Calculated properties

[PBEsol] Mn12Ge5 (R32, No. 155) (remark: doubtful): near-Fermi-level density of states (DOS, window half-width ≈ 0.4 eV) = 0.998 states/eV per atom, spin polarization ratio near the Fermi energy = 2.30 %, highest spin magnetic moment among all atomic sites = 1.905 μ_B
[PBEsol] Mg4Pt2PdCu (R-3m, No. 166): lowest Γ-point phonon frequency excluding acoustic modes (imaginary reported as negative) = 69.77 cm-1
[HSE06] Na2PbI4 (Imma, No. 74): V/N = 39.0 Å³ per atom
[PBEsol] Cu2AgIn4 (R-3m): B0 = 75 GPa
[r2SCAN] Y4Rh3Pt (P4/mmm), +3% biaxial strain in the (110) plane: near-Fermi-level density of states (DOS, window half-width ≈ 0.2 eV) = 0.498 states/eV per atom, average in-plane normal stress (+ tensile, − compressive) = 5.067 GPa
[PBEsol] HgPbSe (P3m1, No. 156): lowest Γ-point phonon frequency excluding acoustic modes (imaginary reported as negative) = 59.93 cm-1
[r2SCAN] Co9InSn2 (P-3m1), on the lattice of Co9AuSn2: net magnetization = 1.13 μB/atom
[PBEsol] B2 VRu (Pm-3m), +1.2% uniaxial strain along [111]: theoretical Eg = 0.00 eV [experimental value: unstrained VRu (CsCl type, Pm-3m): band gap 0 eV (a metal, no gap)]
[PET-OMat-S (machine-learned potential)] Nb4CrB6 (Cmmm, No. 65): lowest Γ-point phonon frequency excluding acoustic modes (imaginary reported as negative) = 130.8 cm-1
[r2SCAN+rVV10] W2CrSe4Te2 (P3m1, No. 156), +1.5% biaxial strain in the (0001) plane, other dimensions held: ⟨dNN⟩ = 2.572 Å, shortest center-to-vertex distance in the Cr coordination polyhedron = 2.605 Å, largest Cr–ligand distance in the first coordination shell = 2.605 Å
[OFR2] Cr3C2 (chrome carbide) (P4/mbm, No. 127), +0.5% biaxial strain in the (110) plane: near-Fermi-level density of states (DOS, window half-width ≈ 0.2 eV) = 0.917 states/eV per atom, E_strained − E_unstrained = 0.625 meV/atom, average in-plane normal stress (+ tensile, − compressive) = 2.686 GPa
[HSE06+BSE] K3LuH2F4 (C2/m, No. 12) (remark: doubtful): Eb (lowest direct exciton) = 2.159 eV, spectral position of the lowest-energy bright exciton = 3.426 eV, refractive index at 589 nm including excitonic effects = 1.675